DFT results

## α-MoTe<sub>2</sub>, Na-on-Mo substitution (Na<sub>Mo</sub>)
HSE06 results
distance from the Na atom to its nearest neighbour, Te (charge 0): 2.87 Å
displacement of the Na atom from the lattice site (charge 0): 0.17 Å
distance from the Na atom to its nearest neighbour, Te (charge -1): 2.85 Å
displacement of the Na atom from the lattice site (charge -1): 0.17 Å
distance from the Na atom to its nearest neighbour, Te (charge -2): 2.84 Å
displacement of the Na atom from the lattice site (charge -2): 0.18 Å